Calculated properties

NaFeH$_3$ (P6$_3$/mmc, No. 194), spins up-down-up-down
functional: r²SCAN+SOC
remark: doubtful
energy relative to the FM-initialized state: 76.35 meV per Fe atom

La$_4$PtCu$_2$Pd (Pmm2, No. 25)
functional: hybrid DFT (HSE06)
density of states within about 0.2 eV of the Fermi energy: 0.745 states/eV per atom